compound & symmetry & system & theory & result \\
\hline
tavorite LiCoSO$_{4}$F & - & substitutional Bi impurity at the Co site (Bi$_{\mathrm{Co}}$) (site 1 of 2), 1/4 substitution & HSE06 & calculated largest spacing between adjacent energy levels near the Fermi level 2.577 eV; calculated occupied-unoccupied gap 0.060 eV; cell spin magnetic moment 8 μ_B; maximum site-projected spin moment 2.707 μ_B \\
InSb-IV & Cmcm & substitutional Se impurity at the In site (Se$_{\mathrm{In}}$) (site 1 of 2), 1/12 substitution & PBEsol & lattice parameter a 6.027 angstrom; lattice constant b 6.040 angstrom; unit cell dimension c 18.35 angstrom; ⟨d⟩ from the doped site to its 8 NNs 3.313 angstrom; volumetric strain based on volume per atom 2.179 % \\